First-principles data

At the r2SCAN+rVV10 level, KMn2H7 (Cmmm, No. 65) shows a net spin moment of 0.7 μB per atom. At the GGA-PBEsol level, La3TeO3 (R-3, No. 148) shows a density of states within about 0.4 eV of the Fermi energy of 0.432 states/eV per atom. At the r²SCAN level, Hf4Mo (R-3m) (on the lattice of Ta4Mo) shows a C33 of 360.0 GPa, a C44 of 63.74 GPa, a Poisson's ratio (Voigt–Reuss–Hill average) of 0.349, a polycrystalline P-wave velocity of 4.469 km/s, a polycrystalline transverse sound velocity of 2.151 km/s and a Debye temperature (elastic) of 277.5 K. According to HSE, geikielite (MgTiO3) (R-3) (-4.5% uniaxial strain along [0001]) has a calculated direct band gap of 5.377 eV, a strain energy per atom of 17.40 meV per atom and a uniaxial stress (+ tensile, − compressive) of -11.72 GPa. When unstrained MgTiO3 (R-3) is measured, the band gap is 3.7 eV (298 K). At the GGA-PBEsol level, ordered Cs0.5K0.25Rb0.25Mg0.5Cd0.5Sb (Fmm2, No. 42) shows a calculated direct band gap of 0.361 eV. At the PET-OMat-S (machine-learned potential) level, Cr2Zn2CoNi (Amm2, No. 38) (remark: without LO-TO splitting) shows a highest Γ-point phonon frequency of 312 cm^-1. At the PET-OMat-S (machine-learned potential) level, NiCo3 (P4/nmm, No. 129) shows a Voigt–Reuss–Hill shear modulus of 97.77 GPa, a VRH-averaged elastic modulus E of 246.6 GPa, a C11 of 338.0 GPa, a C12 of 48.62 GPa, a C13 of 132.4 GPa and a C33 of 245.5 GPa. At the HSE level, LaCu2BiO2Se2 (Cmm2, No. 35) shows a calculated direct band gap of 1.891 eV and a median optical transition energy of 5.872 eV.